Simulation summary

- CdZnC₄N₄S₄ (space group I-4): PBE mean electron mass 5.00 electron masses
- Ti₃SiO₈ (space group Cmmm): PBEsol (remark: doubtful) mean electron mass 1.08 electron masses
- Ge₄SSe₂Te (space group Pm): rev-vdW-DF2 (remark: doubtful) mean electron mass 0.25 electron masses
- Zn₆S₃SeTe₂ (space group P3m1): PBEsol mean electron mass 0.12 electron masses
- Ga₂MoO₆ (space group P4₂/mnm): PBE mean electron mass 0.62 electron masses
- ZrBr4 (space group P2/c), -3% biaxial strain in the (001) plane: rev-vdW-DF2 (remark: doubtful) mean electron mass 2.89 electron masses
- ZrTiO4 (space group P-4m2): PBEsol (remark: doubtful) mean electron mass 0.99 electron masses
- Ba₃SrNb₂O₉ (space group P-3m1): PBE mean electron mass 0.90 electron masses